## (110)-oriented BiNiIn surface [No. 216], film 11.2 angstroms in thickness
MACE-MPA-0 (machine-learned potential) results
γ_surf: 0.52 J m-2

## Ca2NiTe4O10Cl2 [P-1], neutral O vacancy (site 5 of 5), 38-atom cell
r2SCAN0 results
theoretical largest gap near E_F: 3.485 eV
theoretical energy gap between occupied and unoccupied states: 3.485 eV
total magnetic moment per cell: 4 μB
maximum local spin moment: 1.763 μB

## Li4Sr3Si2N6 [C2/m], neutral Li interstitial, 45-atom cell, from the pure elements
PBEsol+D3(BJ) results
remark: doubtful: it includes the strain energy of another functional's geometry
defect formation energy: 1.67 eV

## Mg₁₇Ba₂ [No. 166], Ca dopant on a Ba site (Ca_Ba), substituted fraction x = 1/4
DFT (r2SCAN) results
mean density of states in a window of roughly ±0.4 eV centred on E_F: 0.481 states/eV per atom